With SevenNet-l3i5 (machine-learned potential), we obtain for IrPd7 (space group Fm-3m) a frequency of the lowest Γ-point optical mode (negative values denote imaginary frequencies) of 80.92 cm-1.
Calculations on the barium calcium rhodium oxide BaCaRh2O8 (space group No. 5) with CHGNet 0.3.0 (machine-learned potential) yield a frequency of the lowest Γ-point optical mode (negative values denote imaginary frequencies) of -36.28 cm-1.
With HSE, we obtain for GaBPAs (space group No. 160) (-1.2% biaxial strain in the (0001) plane) a frequency of the lowest Γ-point optical mode (negative values denote imaginary frequencies) of 106.1 cm-1.
With MACE-MPA-0 (machine-learned potential), we obtain for Ag2SnSe2Te (space group Cmc21) a frequency of the lowest Γ-point optical mode (negative values denote imaginary frequencies) of 24.97 cm-1.
Calculations on CAl4F6O (space group No. 160) with rVV10 yield a frequency of the lowest Γ-point optical mode (negative values denote imaginary frequencies) of -144.5 cm-1.
Calculations on MgCd3S2Te2 (space group No. 160) with GGA-PBEsol yield a frequency of the lowest Γ-point optical mode (negative values denote imaginary frequencies) of 24.63 cm-1.
Calculations on the Ti-Cr-Ir compound TiCrIr6 (space group No. 187) with HSE yield a frequency of the lowest Γ-point optical mode (negative values denote imaginary frequencies) of 88.79 cm-1.
With PET-MAD-S 1.6 (machine-learned potential), we obtain for the niobium palladium sulfide Nb2PdS4 (space group No. 12) a frequency of the lowest Γ-point optical mode (negative values denote imaginary frequencies) of 80.21 cm-1.
Calculations on the Ti-Ta-Al compound Ti6TaAl5 (space group No. 65) with EAM (force field) yield a frequency of the lowest Γ-point optical mode (negative values denote imaginary frequencies) of 14.99 cm-1.
With PET-OMat-S (machine-learned potential), we obtain for the zirconium palladium selenide Zr6PdSe2 (space group No. 189) a frequency of the lowest Γ-point optical mode (negative values denote imaginary frequencies) of 85.06 cm-1.
With PET-OMat-S (machine-learned potential), we obtain for the Pd-Au-In compound PdAu6In (space group No. 139) a frequency of the lowest Γ-point optical mode (negative values denote imaginary frequencies) of 42.48 cm-1.
Calculations on the titanium niobium tungsten carbide TiNb2WC4 (space group No. 160) with GGA-PBEsol yield a frequency of the lowest Γ-point optical mode (negative values denote imaginary frequencies) of 89.01 cm-1.
Calculations on the yttrium copper telluride YCuTe2 (space group No. 12) with HSE12s yield a frequency of the lowest Γ-point optical mode (negative values denote imaginary frequencies) of 48.92 cm-1.
With PET-MAD-S 1.6+D3(BJ) (machine-learned potential), we obtain for BaAs2Cl8 (space group C2/m) a frequency of the lowest Γ-point optical mode (negative values denote imaginary frequencies) of -47.77 cm-1.
With MACE-MPA-0 (machine-learned potential), we obtain for HfCd4SiO8 (space group No. 10) a frequency of the lowest Γ-point optical mode (negative values denote imaginary frequencies) of -208.5 cm-1.
Calculations on the Ni-Bi compound Ni3Bi (space group No. 139) with GGA-PBEsol yield a frequency of the lowest Γ-point optical mode (negative values denote imaginary frequencies) of 112.9 cm-1.
Calculations on Ga2Se2S (space group No. 160) with rev-vdW-DF2 yield a frequency of the lowest Γ-point optical mode (negative values denote imaginary frequencies) of 34.87 cm-1.
With vdW-DF3-opt2, we obtain for Ba2AsH (space group P4/nmm) a frequency of the lowest Γ-point optical mode (negative values denote imaginary frequencies) of 38.21 cm-1.
With SevenNet-0 (machine-learned potential), we obtain for the chromium sulfide Cr3S4 (space group No. 148) a frequency of the lowest Γ-point optical mode (negative values denote imaginary frequencies) of 103.0 cm-1.
Calculations on CO2-III with rev-vdW-DF2 yield a frequency of the lowest Γ-point optical mode (negative values denote imaginary frequencies) of 60.07 cm-1.
Calculations on CsTaH6 (space group R-3) with PET-MAD-S 1.6 (machine-learned potential) (remark: doubtful) yield a frequency of the lowest Γ-point optical mode (negative values denote imaginary frequencies) of -615.9 cm-1.
Calculations on C4GeSi7 (space group No. 156) with PET-OMat-S (machine-learned potential) yield a frequency of the lowest Γ-point optical mode (negative values denote imaginary frequencies) of -139.2 cm-1.
With HSE06+D3, we obtain for CS2 (space group No. 62) (at 0.5 GPa) a frequency of the lowest Γ-point optical mode (negative values denote imaginary frequencies) of 27.90 cm-1.
With PET-OMat-S (machine-learned potential), we obtain for the Hf-Mn-Co compound Hf5MnCo4 (space group No. 123) a frequency of the lowest Γ-point optical mode (negative values denote imaginary frequencies) of 42.59 cm-1.